alpha-cristobalite SiO₂ (101) surface carrying 4.9 × 10¹⁴ NH₂/cm², band of the C-H stretch of CH3 bonded to N (mixed with the antisymmetric C-H stretch of CH3 bonded to C; the higher in wavenumber of 2 such; 2 modes per cell) at the reacting site after the step N-H* + Hf(NEtMe)4 → N-Hf(NEtMe)3* + HNEtMe, 1.6 nm² surface cell
functional: r²SCAN+rVV10
remark: one of several forms of this termination; the product may have lower forms
average length of the stretching bonds: 1.093 Å
k∥ (Cartesian, interatomic, along the bond): 29.6 eV/Å²
assigned motion's contribution to the vibrational band: 65 %